DFT results

crystal, case, functional, remark, result
glassy Bi-Ta-Te-O (cation ratio Bi:Ta:Te = 40:12:48), -, r2SCAN+rVV10, a learned potential made the glass, harmonic specific heat at 100 K 0.153 kJ/(kg K); harmonic specific heat at 150 K 0.205 kJ/(kg K); harmonic specific heat at 200 K 0.243 kJ/(kg K); harmonic specific heat at 250 K 0.271 kJ/(kg K); harmonic specific heat at 300 K 0.291 kJ/(kg K); harmonic specific heat at 400 K 0.317 kJ/(kg K)
glassy Si₂₇.₉Mg₁₃.₈O₃₅.₆N₂₂.₇, -, r2SCAN with HSE06's shift, a learned potential made the glass, theoretical Tauc gap 5.172 eV; optical constant n at 633 nm 1.757
glassy Sn-Si-In-O (cation ratio Sn:Si:In = 65:25:10), -, r2SCAN+rVV10, a learned potential made the glass, dens. 5.57 g/cm^3
glassy SiO₂, Ta-on-Si substitution, HSE06, this method failed its lab check; a learned potential made the glass; HSE06 spreads holes too much in silica, "std. dev. of the +1/0 charge transition level (above VBM, over sites) 0.17 eV; std. dev. of the 0/-1 charge transition level (above VBM, over sites) 0.34 eV"
amorphous Zn78W15In7 oxide, -, r2SCAN+rVV10, a learned potential made the glass, ion-clamped dielectric constant 4.27; ε(0) 15.8
glassy La₂Si₂O₇, "Pt-on-Si substitution, site average", HSE06, this method missed its lab check; a learned potential made the glass, "vertical level position in the gap measured from E_V, charge change -3 to -4 5.28 eV; unrelaxed charge transition level, energy below E_CBM, -3 → -4 in the -3 geometry 0.55 eV; vertical level position in the gap measured from E_V, charge change -4 to -3 2.16 eV; unrelaxed charge transition level, energy below E_CBM, -4 → -3 in the -4 geometry 3.68 eV"
glassy Si/Al-doped HfO₂ (17 cation % Si and 7 cation % Al), -, r2SCAN+rVV10, a learned potential made the glass, dens. 7.81 g/cm^3
"glassy germanium-silicon-selenium (37 at.% Ge, 18 at.% Si and 45 at.% Se)", -, r2SCAN with HSE06's shift, a learned potential made the glass, optical constant n at 1550 nm 3.297